First-principles data

DFT-PBEsol predicts that the band of the C-C stretch of CH bonded to two C and Ru (the lower in wavenumber of 2 such; one mode per cell) at the reacting site after the step O-H* + RuCp2 → O-Ru(C5H5)* + CpH on α-cristobalite SiO<sub>2</sub>(101) surface with 4.9 single silanol groups per nm² (supercell cross-section 1.6 nm²) (remark: not checked against measurements; the product may have lower forms; rough, from few k-points) has an in-plane infrared intensity I<sub>x</sub> + I<sub>y</sub> per cell of 1.6 km/mol.